Simulation summary

Formula; Symmetry; Theory; Remark; net spin moment [μ_B/atom]
perovskite rubidium manganese trifluoride; Pm-3m; DFT-PBE; not the ground state; 1.00